Compound; Symmetry; System; Method; Remark; Result
an O vacancy with added Cl near the interface of amorphous SiO2 on amorphous InGaZnO4 (model 2); -; 1.7 Å into the amorphous SiO2 from interface 1; DFT-r2SCAN; "one site in one model; a nearby site is lower; a lower state of another sort isn't counted; includes a wider rearrangement of the stack; not checked against measurements"; binding energy (positive if bound) relative to a free Cl atom (charge +1 before and after) 4.77 eV
one Co atom on free-standing monolayer 1T-HfSe2 with two Se vacancies, one in each face and as close as they can be; -; -; r2SCAN+rVV10; "not checked against measurements; the empty opening is metastable; leaving the opening costs more"; barrier to pass through the sheet from where it lands 1.33 eV
isolated neutral Tl–Bi diatomic system; -; spin treatment: unrestricted, state: lowest found; scalar-relativistic r2SCAN; -; "net number of unpaired spins (1.8 Å apart) 0.00; net number of unpaired spins (2 Å apart) 0.00; net number of unpaired spins (2.2 Å apart) 2; net number of unpaired spins (2.4 Å apart) 2; net number of unpaired spins (2.6 Å apart) 2"
Ti on free-standing pristine graphene under +6% biaxial strain (tensile); -; -; r2SCAN+rVV10; this method missed its lab check; "binding energy (at its deepest site, against the free atom, positive if bound) 2.25 eV; energy relative to the free atom (at the transition state for passing through) 2.14 eV; energy relative to bulk Ti (at its deepest site) 2.63 eV; energy relative to bulk Ti (at the transition state for passing through) 7.02 eV"
clean (10-10) surface of AlN; -; Br atom (bonded to H, and to Al of the surface) of intact adsorbed HBr, adsorbed at an areal density of 1.08/nm²; r2SCAN ΔSCF on r2SCAN+rVV10 geometries; "not checked against measurements; at best metastable, as a reacted form is lower"; "core-level Br 3d5/2 binding-energy shift (relative to Br bonded to H in gaseous HBr) -0.53 eV; initial-state part of the Br 3d5/2 shift (relative to Br bonded to H in gaseous HBr) 1.55 eV; final-state (screening) part of the Br 3d5/2 shift (relative to Br bonded to H in gaseous HBr) -2.08 eV"
gaseous BiPh2; -; name: diphenylbismuth; ωB97X-D3(BJ); -; zero-point energy 4.954 eV
Si; Fd-3m; hydrogen interstitial at the Lomer edge dislocation, Burgers vector 1/2⟨110⟩, line along ⟨110⟩, glide plane (001), core structure: 5/7 ring, one defect per 15.4 Å of line; dielectric-dependent r2SCAN hybrid on r2SCAN geometries; "the same calculation in r2SCAN missed its lab check; the crystal between the cell's cores is strongly sheared"; binding energy to the dislocation (positive if they attract, Fermi level at mid-gap, charge 0 at the core and +1 in the bulk) 0.83 eV
amorphous ternary oxide containing gallium and zinc in a mole ratio of 5 to 1; -; "Ga atom (bonded to 4 O; 3.66 Å from the defect) at an O vacancy (charge 0; the missing O was bonded to 2 Ga and 1 Zn; nearest metals Ga at 1.6 Å, Ga at 1.8 Å, Zn at 2.5 Å, Ga at 3.0 Å and Ga at 3.3 Å)"; LAK on r2SCAN geometries; "such values missed their lab check; a learned potential made the glass"; quadrupole coupling C_Q of ⁷¹Ga 11.9 MHz
(benzene)(1,3-cyclohexadiene)ruthenium adsorbed on 4H-SiC(0001), with one OH on each top Si atom; -; molecular adsorbate, areal density 1.02 nm⁻²; HSE06-D3//r2SCAN+rVV10; "not checked against measurements; an idealized termination"; adsorption energy (negative if bound) -0.66 eV
non-crystalline HfO2 layer over a non-crystalline InGa3Zn2O8 underlayer; -; "Ga atom (bonded to 5 O at 1.89 to 2.03 Å; 2.1 Å from the defect's centre; 2.5 Å into the amorphous InGa3Zn2O8 from the interface) at an O vacancy (charge 0; 2.5 Å into the amorphous InGa3Zn2O8 from the interface) in a stack"; r2SCAN ΔSCF on HSE06 geometries; "atoms' shifts narrowly missed their lab check; one small model of the interface"; core-level Ga 2p binding-energy shift (relative to the same atom without the defect) 0.22 eV
amorphous HfO2 surface with an OH density of 6.7 nm⁻²; -; "reaction C3H9Si* + H2O → C3H10OSi + H* at a full inhibitor layer of (dimethylamino)trimethylsilane (bound by SiMe3(NMe2) + H* → SiC3H9* + C2H7N; 2.5 per nm²), 1.19 nm² slab cell, gas phase at 10 Pa"; transition-state theory on r2SCAN+rVV10; "this method missed its lab check on layers' densities and losses; a higher saddle may lie on the way; one patch of a glass that a learned potential made; with estimated vibrations"; "log10 of the prefactor of the reaction from the adsorbed state in s⁻¹ (250 °C) 12.4; log10 of the rate constant of the reaction from the adsorbed state in s⁻¹ (250 °C) -4.1"
Mn substitutionals on Si sites at the (011) TB in C54 TiSi2; -; areal solute density 3.53 atoms/nm², lattice parameters ordered a < b < c; LDA + Landauer transport; "the same calculation in r2SCAN missed its lab check on pure metals' clean boundaries; what a magnetic solute adds depends strongly on the functional; the functionals differ on the solute's moment; may not be converged"; "specific resistance of one spin channel alone (spin up) 4.04 fΩ m²; specific resistance of one spin channel alone (spin down) 3.48 fΩ m²"
gas-phase dissociative ionization e⁻ + AlMe(SiH3) → Al(SiH3) + CH3⁺ + 2 e⁻; -; -; ωB97M-V//ωB97X-D3(BJ); not checked against measurements; thermochemical threshold energy at 0 K 11.71 eV
interstitial Ga atom in a-SiOₓ (x = 1.5); -; q = +1, EF = Eg/2 above the VBM, average of the lowest-energy sites of all cells; DD-PBE0 on r2SCAN geometries; "not checked against measurements; the glass is a bond-switching model"; solution energy (against a free Ga atom) -1.01 eV
anatase TiO2 with 1 Ca for Ti and 2 Ta for Ti in 8 formula units; -; lowest arrangement found, stress-free, space group P1, the ideal anatase cell's axes a ≤ b; DFT-PBEsol; "not checked against measurements; the cell is polar, so this may be a frozen ferroelectric's response; includes local shifts around the defects"; ionic polarization from formal charges 9.7 μC/cm²
a regular Ga-O bond near the interface of amorphous Al2O3 on amorphous In3GaZn2O8; -; 0.4 Å into the amorphous Al2O3 from interface 1, total charge 0, reaction: Ga-O + H2 → Ga-H + H-O; DFT-HSE06; "one path at one site in one model; not checked against measurements"; "forward barrier 1.40 eV; reverse barrier 0.25 eV; reaction energy (final less initial state) 1.14 eV"
bare Co(0001) surface; -; "reaction Ru(tmm)(CO)3 → C7H5O3Ru* + H* (by C-H scission; Ru(tmm)(CO)3 = tricarbonyl(trimethylenemethane)ruthenium) at a full inhibitor layer of acetylacetone (enol) (bound by Hacac → C5H7O2* + ½ H2; 2.7 per nm²), 1.47 nm² slab cell, gas phase at 10 Pa"; transition-state theory on rev-vdW-DF2//r2SCAN+rVV10; "not checked against measurements; an unconfirmed saddle; assumes that the H is carried off; the inhibitors move aside, over an unknown barrier; the top may be a constrained point on the way into the layer; with estimated vibrations"; "log10 of the net rate per site in s⁻¹, ignoring competing reactions (150 °C) -18.5; log10 of the net rate per site in s⁻¹, ignoring competing reactions (250 °C) -15.2; log10 of the net rate per site in s⁻¹, ignoring competing reactions (350 °C) -12.9"
amorphous In-Ga-Zn oxide (In:Ga:Zn = 4:2:3); -; "Zn atom (bonded to 5 O; 3.73 Å from the defect) at interstitial H (charge +1; as a hydroxyl; nearest metals Zn at 2.3 Å, In at 2.6 Å, In at 2.6 Å, Zn at 2.6 Å and In at 3.0 Å)"; DFT-r2SCAN; "such values missed their lab check; a learned potential made the glass; the structure isn't a minimum in HSE06; includes a lasting rearrangement of the glass"; "quadrupole coupling C_Q of ⁶⁷Zn -14.1 MHz; field-gradient asymmetry η 0.85"
SiCl2I2(ads) on CoSi(100) with Co/Si termination; -; -; r2SCAN+rVV10//rev-vdW-DF2; "the same calculation in rev-vdW-DF2 missed its lab check on binding energies; an adsorbed state has a lower form, perhaps behind a barrier; the slab's lower magnetic state isn't used"; "harmonic free energy of adsorption at 10 Pa (200 °C) -0.24 eV; harmonic free energy of adsorption at 10 Pa (300 °C) 0.03 eV; harmonic free energy of adsorption at 10 Pa (400 °C) 0.29 eV"
amorphous In-Ga-Zn-O (In:Ga:Zn = 1:1:4); -; "Zn atom (neighbours O at 1.96, 1.98, 1.99 and 2.01 Å; nearest metal Zn at 2.89 Å; 2.5 Å from the defect) at interstitial H (charge +1; as a hydroxyl; nearest metals Zn at 2.3 Å, Zn at 2.5 Å, Zn at 2.5 Å, In at 2.6 Å and Ga at 2.7 Å)"; HSE06 on r2SCAN geometries; "such values missed their lab check; a learned potential made the glass"; "quadrupole coupling C_Q of ⁶⁷Zn 7.3 MHz; field-gradient asymmetry η 0.80"
MgCp2 adsorbed on amorphous Al2O3 with 7.2 OH per nm²; -; molecular adsorbate, areal density 0.90 nm⁻²; r2SCAN+rVV10; "not checked against measurements; partly dissociated, with a bond stretched by over 18%; one small patch, and a learned potential made the glass; the surface is metastable, as it has a lower form; a bond of the surface opens"; adsorption energy (negative if bound) -1.69 eV
amorphous In-Ga oxide (In:Ga = 1:2); -; "O atom (bonded to 1 In and 2 Ga; 2.88 Å from the defect) at an O vacancy holding one H (charge +1; as H on metal; the missing O was bonded to 2 In and 2 Ga; nearest metals Ga at 1.8 Å, Ga at 2.2 Å, In at 2.3 Å, In at 2.7 Å and Ga at 3.5 Å)"; DFT-r2SCAN; "not checked against measurements; a learned potential made the glass; includes a lasting rearrangement of the glass; without the cell's charged background, about 0.2 eV higher per unit of positive charge; with the core hole its sign may differ"; "initial-state O 1s binding-energy shift (relative to its element's mean in the defect-free film) -0.04 eV; initial-state O 1s binding-energy shift (relative to the same atom without the defect) 0.37 eV"
amorphous In-Ga-Zn-O (In:Ga:Zn = 2:1:2); -; In atom (bonded to 5 O at 2.06 to 2.19 Å), defect-free, melt-quenched sample 3; DFT-r2SCAN; "such values missed their lab check, which had only other elements; a learned potential made the glass"; "quadrupole coupling C_Q of ¹¹⁵In 271 MHz; field-gradient asymmetry η 0.79"
B20 CoSi(001) / 7 atomic planes of N-terminated rock-salt TaN(111) / B20 CoSi(001) junction; -; stack listed bottom to top, 5:12:5 surface unit cells, maximum strain 2.7%, twist between close-packed rows of successive crystals 7° then 7°; r2SCAN + Landauer transport; "this method missed its lab check on sharp joins of pure metals; an idealized interface; a layer is distorted or partly rebuilt; may not be converged; sensitive to the cell, as the crystal has few channels; a lower structure may exist"; "specific resistance of one spin channel alone (spin up) 201 fΩ m²; specific resistance of one spin channel alone (spin down) 548 fΩ m²"
the reaction Cu(iPr-amd)* → Cu* + iPr-amd* on Al-terminated θ-CuAl2(001); -; iPr-amd: N,N'-diisopropylacetamidinate; rev-vdW-DF2; the saddle has no imaginary mode on a rigid slab; "Cu-N distance in the transition state (breaking bond) 2.91 Å; net Bader charge on the adsorbate in the transition state -1.75 e; zero-point correction to the forward barrier -0.01 eV"
Pd2Si; P-62m; V_Pd–N complex, energetically most favorable Pd site, N adjacent to 2 Si; RPBE on rescaled r2SCAN geometries; not checked against measurements; "binding energy of interstitial N to the vacancy (positive if they attract, without zero-point energy) 0.51 eV; binding energy of interstitial N to the vacancy (positive if they attract, with zero-point energy from r2SCAN) 0.49 eV"
gas-phase dissociative ionization e⁻ + YMe2(OH) → YMe2⁺ + OH + 2 e⁻; -; -; PBE0-D3(BJ)//ωB97X-D3(BJ); not checked against measurements; thermochemical threshold energy at 0 K 10.95 eV
aqueous cleavage of the Si-C bond of Si(OH)3-CH2OH (a cluster model of a low-k film, as made or after a plasma) by water; -; in neat water with 3 additional explicit waters, associative route; ωB97M-V/C-PCM//B3LYP-D4; this method missed its lab check; "Gibbs energy barrier at 25 °C (largest rise from the reactants or any minimum reached first) 166.4 kJ/mol; log10 of the Eyring rate per bond in s⁻¹ (25 °C, in pure water) -16.4"
gaseous CO; -; name: carbon monoxide; binary-encounter-Bethe (BEB) theory on Hartree-Fock orbitals with an ωB97M-V threshold; not checked against measurements; electron energy at the peak of the ionization cross section 98 eV
splitting of WO(CH3)Cl3* into co-products WOCl3* and CH3* on the (110) face of tungsten; -; -; r2SCAN+rVV10//rev-vdW-DF2; this method puts whole depositions too far uphill; reaction energy (each species adsorbed separately) -1.17 eV
surface reaction AlH(CH3)2* + TiI4* → AlH(CH3)2I* + TiI3* on the Al-terminated γ-TiAl(110) surface; -; -; optB88-vdW//rev-vdW-DF2; "this method puts whole depositions too far uphill; an adsorbed state has a lower form, perhaps behind a barrier; an adsorbate has partly split"; reaction energy (each species adsorbed separately) -1.26 eV
the reaction iPr-amd* + N2H4* → HiPr-amd* + NH2NH* on Cu(111); -; HiPr-amd: N,N'-diisopropylacetamidine, iPr-amd: N,N'-diisopropylacetamidinate; RPBE//rev-vdW-DF2; not checked against measurements; reaction energy (each species adsorbed separately) -0.13 eV